A C atom (bonded to 2 C and N) of intact adsorbed aniline on hydroxylated monoclinic HfO2(001), with 7.6 bridging OH per nm² (coverage 0.95 per nm²) was studied in r2SCAN+rVV10, where its d_C-C equals 1.39 angstrom, its internuclear distance of the carbon-nitrogen bond equals 1.42 angstrom and its height relative to the topmost heavy atom of the surface before adsorption equals 2.1 angstrom.
Within hybrid DFT (HSE06), the C-C pair (C_B–C_N) in hexagonal boron nitride (at the measured lattice, charge 0, C2v symmetry) is found to have a carbon–carbon bond distance in the defect centre of 1.372 angstrom.
The C-C pair (C_Al–C_O) in α-alumina (charge 0, C1 symmetry) was studied in HSE06 at r2SCAN's lattice, where its carbon–carbon bond distance in the defect centre equals 1.347 angstrom.